BiBa2I (P4/mmm, no. 123) by PET-OMat-S (machine-learned potential) -> c44 7.20 GPa, ν_VRH 0.278, polycrystalline P-wave velocity 2.646 km s⁻¹, isotropic aggregate VS 1.466 km s⁻¹, Debye temperature from elastic constants 135.3 K